Calculated properties

At the r²SCAN level, an O-for-N substitution (O_N) (next to 3 Mg and 1 Sn) in MgSnN2 (magnesium tin nitride) (R3m) (on 1 of 14 sublattice sites) shows an energy of substitution of -3.41 eV.

At the PET-MAD-S 1.6 (machine-learned potential) level, Ge4 Pb3 Sn1 (Amm2) shows a bulk modulus of 46 GPa.